DFT results

- amorphous SiO2 with 4.1 OH per nm², reaction O-H* + HfCp(NMe2)3 → O-Hf(C5H5)(NMe2)2* + HNMe2 (HfCp(NMe2)3 = (cyclopentadienyl)tris(dimethylamido)hafnium) at a full inhibitor layer of butyltrihydroxysilane (bound by Si(nBu)(OH)3 + H* → SiC4H11O2* + H2O; 2.8 per nm²), 1.45 nm² cell, gas at 10 Pa: transition-state theory on r2SCAN+rVV10 (remark: not checked against measurements; an unconfirmed saddle; one patch of a glass that a learned potential made; the slab has a lower form; with estimated vibrations) log10 of the prefactor of the reaction from the adsorbed state in s⁻¹ (250 °C) 10.2, log10 of the rate constant of the reaction from the adsorbed state in s⁻¹ (250 °C) -2.2
- bixbyite indium(III) oxide, Pd substituting for In, S6-symmetric In site, charge +1, no free-carrier scattering, 1e20 defects/cm³: r2SCAN + T-matrix and Boltzmann transport (remark: this method missed its lab check on dopants that give free carriers; the defect's scattering is probably a little low) lattice thermal conductivity at 300 K (free paths limited by boundaries to 20 nm) 3.63 W/(m K), lattice thermal conductivity at 300 K (free paths limited by boundaries to 100 nm) 6.07 W/(m K), lattice thermal conductivity at 300 K (free paths limited by boundaries to 1000 nm) 10.2 W/(m K)